Simulation summary

According to TASK, a regular Ge-Ge bond with added 2 H near the interface of nitrided GeO2 on Ge(001) (1.1 Å into the Ge from interface 2) (remark: one site in one model; shallow levels aren't counted) has a thermodynamically stable charge state across the entire band gap of Ge of 0.00 e.